Calculated properties

Compound	System	Functional	Mean length of its Ti-N bonds to the surface (before the kick) [Å]	Mean length of its O-Ti bonds to the surface (before the kick) [Å]	Ti-O bond length within the group (before the kick) [Å]	Total Bader charge of the group (before the kick) [e]	Bader charge of the kicked Ti (before the kick) [e]	Mean Bader charge of the N bonded to it (before the kick) [e]
initially bare TiN(100), with N replaced by 2 O at 1.4 per nm²	recoil ejection of TiO from the surface, outward-normal kick to the whole TiO group incl. shared ligands, 4 Ti-N and 4 O-Ti bonds to the surface, Ti 2.24 Å below the highest atom, 0.71 nm² cell, 0 K	r²SCAN	2.05	2.20	2.21	0.43	1.82	-1.73